Computed values

## CaAl2O4 (space group P21)
DFT-r2SCAN results
shallow-donor binding energy in the hydrogenic effective-mass approximation: 128.2 meV
effective Bohr radius of a hydrogenic donor: 6.9 Å
static dielectric constant for point-charge screening: 8.6

## monoclinic Ga3Se2S2 (space group C2/m, monoclinic)
r2SCAN+rVV10 results
theoretical electronic band gap: 0.00 eV

## tetragonal FeBi2O6 (space group P42/mnm, tetragonal)
r2SCAN+rVV10 results
atomic volume: 12.9 Å³/atom

## tetragonal Rh2NiTi (space group P4/mmm, tetragonal), treated as non-magnetic
DFT-r2SCAN results
formation enthalpy: -0.61 eV per atom

## rhombohedral TcCu2I6 (space group R-3, rhombohedral)
r2SCAN+rVV10 results
magnetic moment: 0.00 μ_B/atom

## tetragonal Zn2PdTi3 (space group P4mm, tetragonal), neutral missing zinc atom (VZn)
DFT-PBEsol results
total magnetic moment change ΔM upon vacancy formation: 0.00 μ_B

## B2 CdY, (211)-oriented surface
DFT-r2SCAN results
surface energy σ: 1.16 J/m²

## tetragonal ordered BeTe0.5Se0.5 (space group P-4m2, tetragonal)
r2SCAN+rVV10 results
atomic volume: 19.7 Å³/atom

## monoclinic In3Ti9O2 (space group C2/m, monoclinic), (001)-oriented surface
DFT-r2SCAN results
remark: on the O side of (001), next to Ti
r2SCAN H2* dissociation barrier: 0.06 eV
r2SCAN energy of H2 fragments coadsorbed on neighboring sites: -1.24 eV
energy of the H2 dissociation transition state with the r2SCAN functional: -0.14 eV

## orthorhombic Zr2NaCl6F2 (space group Immm, orthorhombic)
r2SCAN+rVV10 results
density: 2.94 g/cm^3
E_hull (compound itself excluded from the hull): 61 meV per atom
energy of cohesion: 4.60 eV per atom

## spinel Sc2ZnS4, (100)-oriented surface
DFT-r2SCAN results
VBM depth below vacuum: 6.17 eV

## orthorhombic MoVZr (space group Imma, orthorhombic), (011)-oriented surface
DFT-r2SCAN results
surface energy σ: 2.52 J/m²